First-principles data

amorphous In-Zn oxide (In:Zn = 1:1), O atom (neighbours In at 2.08 Å (which has 6 O), In at 2.11 Å (6 O), In at 2.16 Å (5 O)), defect-free, quenched sample 7, 1 eV broadening, energy scale calibrated to ZnO's measured peak; LAK with a full core hole on r²SCAN geometries (remark: such values missed their lab check; a learned potential made the glass); peak energy of the O K-edge absorption (5th of 5 peaks) 545.2 eV